First-principles data

Formula, Space group, Case, experiment, Functional, Formation energy [eV/atom]
Hf4LiCs3S10, Cm, -, -, r2SCAN+rVV10, -1.81
2H-indium(III) arsenide, -, -, InAs (F-43m): formation enthalpy -0.304 eV/atom (298 K), r2SCAN+rVV10, -0.35
B2O3 (boron trioxide), P32, -, "B2O3 (phase not stated): formation enthalpy -1273 kJ/mol, or -2.639 eV/atom (298 K)", DFT-PBEsol, -2.44
Be2Ir3Si, P-3m1, -, -, DFT-PBEsol, -0.74
ZnPtLi2, F-43m, -, -, DFT-PBEsol, -0.51
Pa14Ni8Cu42Al, P-6, -, -, DFT-r2SCAN, -0.10
AgTe, P21/c, -, -, DFT-r2SCAN, -0.03
NbHfP, Pnma, no spin, -, DFT-r2SCAN, -1.13
NaBaNiGa, Cmcm, -, -, DFT-r2SCAN, -0.24
GaIr3YSi, Pmma, -, -, DFT-r2SCAN, -0.85
Eu2SiO4, P21/c, -, -, DFT-r2SCAN, -3.23
AlRe2Si2, I4/mmm, -, -, DFT-r2SCAN, -0.41